DFT-r2SCAN run on Ga2NP (P3m1), (11-20) surface, 7.0 Å film finished: ionization potential (IP) = 5.5 eV